Simulation summary

YCo2GaC (space group Cmcm) by r2SCAN => largest atomic moment 0.66 μB, magnetisation 0.00 T, size of the spin polarisation at Fermi level 0.00 %, lead of parallel spins over the best other order -8 meV per magnetic atom
FeMo3S4 (space group P-1) by r2SCAN => largest atomic moment 3.28 μB, magnetisation 0.00 T, lead of parallel spins over the best other order -24 meV per magnetic atom
KCuNb3O9 (space group Pnc2) by r2SCAN+U (remark: the magnetic order is undecided) => largest atomic moment 0.70 μB, magnetisation 0.03 T, lead of parallel spins over the best other order -1 meV per magnetic atom
VMnGa5 (space group Cmmm) by r2SCAN => largest atomic moment 3.01 μB, magnetisation 0.33 T, size of the spin polarisation at Fermi level 16 %, lead of parallel spins over the best other order 10 meV per magnetic atom